{"formula": "HfPtRhIn", "sg": "F-43m", "xc": "HSE06 hybrid DFT", "mean atomic volume [Å3/atom]": 17.2}
{"formula": "TiCu2Al2", "sg": "I4/mmm", "xc": "SCAN+rVV10", "mean atomic volume [Å3/atom]": 13.8}
{"formula": "ordered Ga0.25Al0.75P0.25Sb0.75", "sg": "R3m", "xc": "PET-MAD-S 1.6 (machine-learned potential)", "mean atomic volume [Å3/atom]": 27.2}
{"formula": "ordered Cs0.5K0.5HI2", "sg": "I422", "xc": "r2SCANh", "mean atomic volume [Å3/atom]": 39.3}